Calculated properties

the reaction CH* → C* + H* on Ir(111) precovered with 9.7 O per nm², 1.03 nm² cell
functional: rev-vdW-DF2
remark: the barrier may be too high, as the path starts above the reactants' lowest state; the layer rearranges into a higher form than its reference, and a lower one may exist; the search may have missed a lower arrangement of the layer
C-H distance in the transition state (breaking bond): 1.60 Å
magnitude of the transition state's imaginary frequency (rigid slab): 842 cm-1
net Bader charge on the adsorbate in the transition state: -0.34 e
zero-point correction to the forward barrier: -0.14 eV

the reaction (CH3)2NNH2* → CH3N(CH2)NH2* + H* on Ru(0001) precovered with 2.9 PF3 per nm², 1.02 nm² cell
functional: rev-vdW-DF2
C-H distance in the transition state (breaking bond): 1.49 Å
magnitude of the transition state's imaginary frequency (rigid slab): 995 cm-1
net Bader charge on the adsorbate in the transition state: 0.14 e
zero-point correction to the forward barrier: -0.15 eV

H-transfer step from adsorbed CH2C(O)CHCO to the Rh(100) surface, CH2C(O)CHCO* → CHC(O)CHCO* + H*
functional: rev-vdW-DF2
C-H distance in the transition state (breaking bond): 1.59 Å
magnitude of the transition state's imaginary frequency (rigid slab): 807 cm-1
net Bader charge on the adsorbate in the transition state: -0.96 e
zero-point correction to the forward barrier: -0.17 eV

reaction acac* → CH3C(O)CHC(CH2)O* + H* on Al/Cu-terminated θ-CuAl2(101), acac: acetylacetonate
functional: rev-vdW-DF2
C-H distance in the transition state (breaking bond): 1.70 Å
magnitude of the transition state's imaginary frequency (rigid slab): 911 cm-1
net Bader charge on the adsorbate in the transition state: -1.77 e
zero-point correction to the forward barrier: -0.19 eV